Computed values

Crystal	Space group	Theory	Result
KTlCaCl$_6$	P$\bar{3}$1c	r2SCAN+rVV10	electron mass m* in the basal (ab) plane 1.7 m_0; electron mass parallel to the c-axis 3.1 m_0
Cs2SCl4	I4/mmm	r2SCAN+rVV10	electron mass m* in the basal (ab) plane 0.70 m_0
Nb$_6$SI$_9$	P$\bar{1}$	r2SCAN+rVV10	electron effective mass at 9° from [111] 5.0 m_0; electron effective mass along a direction 12° from [100] 23 m_0
Rb$_2$CuBr$_7$	I4/mmm	r2SCAN+rVV10	electron mass m* in the basal (ab) plane 0.17 m_0
NaAcBe$_2$H$_8$	P$\bar{3}$	DFT (r2SCAN)	electron mass m* in the basal (ab) plane 2.0 m_0; electron mass parallel to the c-axis 4.6 m_0
Ag$_3$SnP$_7$	P2$_1$/m	DFT (r2SCAN)	electron m* at 11° relative to the a–b plane normal 0.25 m_0; electron effective mass along the b axis 0.44 m_0; electron effective mass along a direction 11° from [100] 1.1 m_0
FePtCl$_6$	C2/c	r2SCAN+U+rVV10	electron effective mass at 8° from [10$\bar{1}$] 3.5 m_0; electron effective mass along the b axis 6.1 m_0; effective mass of conduction electrons along a direction inclined 21° to the reciprocal lattice vector a* 9.9 m_0
Tl2Ce2USe6	C2/m	r2SCAN+rVV10	electron effective mass along a direction 2° from [100] 34 m_0
MnPaCl6	P-31m	r2SCAN+U+rVV10	electron mass m* in the basal (ab) plane 24 m_0; electron mass parallel to the c-axis 2.9 m_0
K2Ac2Hf3O10	I4/mmm	DFT (r2SCAN)	electron mass m* in the basal (ab) plane 0.37 m_0
K$_2$Be$_3$Se$_4$	P2/c	DFT (r2SCAN)	electron mass parallel to the c-axis 0.38 m_0; electron effective mass along the b axis 0.39 m_0; electron effective mass m* parallel to the reciprocal axis a* 0.73 m_0
RbEuMo2O8	P4/nnc	DFT (r2SCAN)	electron mass m* in the basal (ab) plane 5.8 m_0; electron mass parallel to the c-axis 4.2 m_0
calcite CaCO3	R-3c	DFT (r2SCAN)	electron mass m* in the basal (ab) plane 2.2 m_0; electron mass parallel to the c-axis 1.9 m_0
Sr$_2$OClF	C2/m	DFT (r2SCAN)	electron effective mass along a direction 12° from [100] 0.45 m_0; electron effective mass along the b axis 0.51 m_0; electron m* at 12° relative to the a–b plane normal 0.55 m_0
Tl$_3$La$_2$TmS$_6$	C2/m	r2SCAN+rVV10	effective mass of conduction electrons along a direction inclined 7° to the reciprocal lattice vector a* 0.60 m_0; electron effective mass along the b axis 0.82 m_0; electron effective mass in a direction tilted 7 degrees from the c axis 1.7 m_0
ruthenium tribromide (RuBr$_3$)	Pmmn	r2SCAN+rVV10	m$_e$*[100] 0.71 m_0; electron mass parallel to the c-axis 2.4 m_0; electron effective mass along the b axis 11 m_0
Fr$_2$P$_2$S$_6$	Immm	r2SCAN+rVV10	electron mass parallel to the c-axis 0.93 m_0; m$_e$*[100] 1.5 m_0; electron effective mass along the b axis 5.4 m_0
Ni$_3$Mn$_2$Ti(PO$_4$)$_6$	P1	r2SCAN+U	effective mass of conduction electrons along a direction inclined 20° to the reciprocal lattice vector a* 20 m_0
LaNiI	P-3m1	r2SCAN+rVV10	electron mass m* in the basal (ab) plane 1.5 m_0; electron mass parallel to the c-axis 2.4 m_0
MgAl(HPO4)(PO4)·2H2O	P21	DFT (r2SCAN)	electron effective mass at 5° from [101] 0.53 m_0; m$_e$* perpendicular to that axis 0.51 m_0
VSbO$_2$Br	P2$_1$/m	r2SCAN+U	electron effective mass along the b axis 0.72 m_0; electron effective mass at 15° from [10$\bar{1}$] 1.1 m_0; m$_e$* along [101] 3.6 m_0
strontium hexaluminate (SrAl$_{12}$O$_{19}$)	P6$_3$mc	DFT (r2SCAN)	electron mass m* in the basal (ab) plane 0.42 m_0; electron mass parallel to the c-axis 0.55 m_0
Ba6N3H2I	P-3m1	r2SCAN+rVV10	electron mass m* in the basal (ab) plane 0.76 m_0; electron mass parallel to the c-axis 1.2 m_0
KPb$_2$InCl$_6$	R3	r2SCAN+rVV10	electron mass m* in the basal (ab) plane 3.1 m_0; electron mass parallel to the c-axis 1.3 m_0
Cs2AgF3	C2/c	DFT (r2SCAN)	effective mass of conduction electrons along a direction inclined 11° to the reciprocal lattice vector a* 0.55 m_0; electron effective mass along the b axis 0.74 m_0; electron effective mass in a direction tilted 11 degrees from the c axis 0.76 m_0
La$_2$Cu$_2$O$_5$	C2/m	DFT (r2SCAN)	electron effective mass along the b axis 2.6 m_0; electron effective mass at 25° from [10$\bar{1}$] 14 m_0; electron effective mass at 24° from [101] 29 m_0
FeC$_6$H$_2$O$_4$N$_2$·2H$_2$O	P$\bar{1}$	r2SCAN+rVV10	electron effective mass in a direction tilted 11 degrees from the c axis 0.49 m_0; electron effective mass at 25° from [1$\bar{1}$0] 1.5 m_0; effective mass of electrons (15° from the normal to the a–c plane) 2.9 m_0
K$_2$Ag$_2$NiCl$_6$	C2/m	r2SCAN+U+rVV10	electron effective mass at 14° from [101] 5.6 m_0; electron effective mass along the b axis 8.3 m_0
C$_7$H$_7$Cl$_2$NO$_2$S	P$\bar{1}$	r2SCAN+rVV10	m$_e$*[100] 2.0 m_0; electron m* at 4° relative to the a–b plane normal 29 m_0
BaCaZnS$_3$	Cmcm	DFT (r2SCAN)	m$_e$*[100] 0.28 m_0; electron effective mass along the b axis 0.63 m_0; electron mass parallel to the c-axis 0.93 m_0
K3Ho2ScO6	C2/m	DFT (r2SCAN)	electron effective mass at 2° from [10$\bar{1}$] 0.80 m_0; m$_e$* perpendicular to that axis 0.71 m_0
K$_2$SeBr$_4$	I4/mmm	r2SCAN+rVV10	electron mass m* in the basal (ab) plane 0.42 m_0; electron mass parallel to the c-axis 14 m_0